crystal & system & functional & remark & aluminum 2p3/2 core-electron binding energy shift (ΔCEBE) from the same level in the substrate [eV] \\
\hline
amorphous Al2O3 with a surface OH density of 7.2 nm⁻² & surface Al atom (bonded to 4 O, and to O of the adsorbate; 1.8 Å below the adsorbate-free surface's top heavy atom) beside reacted CF3COOH (split into C2F3O2 (on Al) and H (on O)), adsorption density 0.90 nm⁻² & PBEsol ΔSCF on r2SCAN+rVV10 geometries & its lab check passed, but had no case like this; one small patch, and a learned potential made the glass; the surface is metastable, as it has a lower form; other products may be lower & 0.48 \\